Calculated properties

| Crystal | Space group | Case | Functional | Result |
|---|---|---|---|---|
| TiAl2Cl8 | C2/c | neutral Al vacancy, 44-atom cell | r2SCAN+D3(BJ)-ATM | total magnetic moment per cell 5 μ_B; largest local spin magnetic moment μ_spin 1.562 μ_B |
| Hf5Ga2Sb | Fmmm | - | HISS | density of electronic states g(E) within roughly 0.4 eV on either side of the Fermi level 0.749 states/eV per atom |